DFT results

* Mg1 O1, Au_Mg, charge +2, spin 1/2, about D4h symmetry: DD-PBE0 on HSE06 geometries net spin on all the Au atoms 0.39 electrons, net spin on all the Mg atoms 0.00 electrons, net spin on all the O atoms 0.60 electrons